adsorbate-free Ge(100) with buckled Ge-Ge dimers in a p(2×2) arrangement, surface Ge atom (bonded to 3 Ge, and to In of the adsorbate; 0.2 Å below the adsorbate-free surface's top heavy atom; one of 2 alike) beside the adsorbed product of the step InMe3 → InMe2* + Me*, areal coverage of 0.78 per square nanometer | PBEsol ΔSCF on r2SCAN+rVV10 geometries (remark: its lab check passed, but had no case like this; a 3p hole stands in for the 3d one; the product may have lower forms) | core-level Ge 3d5/2 binding energy (from the vacuum level of the adsorbate-free surface, calibrated to one measured line) 33.37 eV | core-level Ge 3d5/2 binding-energy shift (relative to the substrate's own line) -0.45 eV